Simulation summary

amorphous gallium zinc oxide with an atomic Ga:Zn ratio of 5:1, O atom (bonded to 3 Ga; 2.37 Å from the defect) at interstitial H (charge -1; as H on metal; nearest metals Ga at 1.5 Å, Ga at 2.4 Å, Ga at 2.6 Å, Ga at 3.0 Å and Ga at 3.1 Å); LAK on r²SCAN geometries (remark: such values missed their lab check; a learned potential made the glass; usually not the lowest form at this charge); ¹⁷O quadrupolar coupling constant C_Q: 5.76 MHz
substrate-free alpha-Al2O3 film (R-3c corundum) with (01-12) orientation and 8 layers of cations, 1 oxygen per 24 Å² of each face exchanged for 2 chlorine apiece, indices for lattice parameters 4.8, 4.8 and 13.0 Å; one-shot HSE06 on r²SCAN+rVV10 orbitals and geometries (remark: not checked against measurements); surface energy (mean of both faces, relative to the crystal and free HCl and H2O at 0 K): 1.3 J/m2; excess energy over bulk α (corundum, R-3c) and free HCl and H2O at 0 K: 246.9 meV per cation; ΔE per O → 2 Cl exchange vs. the bare slab (HCl in, H2O out, negative if favorable): -0.758 eV; IP − IP_bare (each from the bulk valence band edge and averaged over both faces): 1.82 eV
rutile SnO2 (P4_2/mnm, No. 136), Ga on the Sn site paired with Sb on the Sn site, charge +1, spin 1/2, about Cs symmetry, nucleus: Ga with 6 O at 1.96 to 2.16 Å, part of the defect, 2.16 Å from the atom with the most spin; r²SCAN on HSE06 geometries (remark: the isotropic part lacks core polarization; in a test radical the isotropic part was over 25% off the all-electron value); ⁶⁹Ga isotropic hyperfine coupling: -37.5 MHz; dipolar hyperfine coupling T(⁶⁹Ga) (A∥ = A_iso + 2T): 0.73 MHz
ZnO, Pt on the Zn site, N↑ − N↓ equivalent to 1 μB at q = +1 and 0 μB at q = 0; r²SCAN + one-dimensional multiphonon theory with HSE06 coupling (remark: the spin is unsure; such values missed their lab check badly, and real capture can be far faster); direct non-radiative multiphonon capture cross-section for electrons at 300 K, defect initially in charge state +1: 4.6e-15 cm²
hydrolysis of the Si–O bond of Si(CH3)3-OH (a low-k organosilicate cluster model) in aqueous solution, neat H₂O, direct path not via an adduct, 3 added explicit H₂O; ωB97M-V/SMD//B3LYP-D4 (remark: this method missed its lab check); ΔEel(separated reactants → reactant complex): -27.4 kJ/mol; electronic energy of the transition state relative to the separated reactants (Si-O forms, Si-O breaks and 4 H transfers): 107.2 kJ/mol; electronic energy ΔE of the product complex referenced to the free reactants: -27.2 kJ/mol
α-cristobalite SiO2(101) with a single-silanol surface concentration of 4.9 × 10¹⁴ cm⁻², reaction O-B(NMe2)2* + H2O → O-B(NMe2)(OH)* + HNMe2 (co-reactant's ligand exchange; following O-H* + B(NMe2)3 → O-B(NMe2)2* + HNMe2; the grafted B is bonded to one O of the surface), calculated in a cell of 1.63 square nanometers; HSE06-D3(BJ)//r²SCAN+rVV10 with a ωB97M-V cluster correction (remark: r2SCAN+rVV10 missed its lab check on barriers; a lower path may exist); transition-state energy above the adsorbed reactants: 0.96 eV; ETS relative to the separated reactants: 0.24 eV; reverse barrier from the adsorbed products: 1.15 eV
tetragonal polymorph of HfO2 (P42/nmc) with titanium replacing 12.5% of the host cations, coherent with the (001) plane of the polar phase at 0% biaxial strain, in its own most stable orientation, one SQS supercell (Hf28Ti4O64); GGA-PBEsol (remark: the same calculation in r2SCAN+rVV10 missed its lab check; the tetragonal cell is distorted, and is tetragonal only on average); film energy relative to the polar orthorhombic phase (Pca2_1) film: 37.0 meV per formula unit
regular Si-Si bond near the SiO2/relaxed Si0.5Ge0.5(001) interface, 0.7 Å into the Si0.5Ge0.5 from interface 2, total charge 0, reaction: Si-Si + H2 → Si-H + H-Si; RPBE (remark: one path at one site in one model; not checked against measurements); forward activation energy: 1.90 eV; activation energy for the reverse reaction, Ea,r: 0.94 eV; reaction energy (negative = exothermic): 0.96 eV